According to G0W0@r²SCAN, Ti3Ni4Zn (R-3m) (start: r²SCAN) has a lifetime of electrons at 2 eV by G0W0 of 3.3 fs, an inelastic mean free path of electrons at 2 eV by G0W0 of 0.6 nm, a lifetime of holes at 2 eV by G0W0 of 5.2 fs, an inelastic mean free path of holes at 2 eV by G0W0 of 0.6 nm and an inelastic mean free path of electrons at 5 eV by G0W0 of 0.8 nm.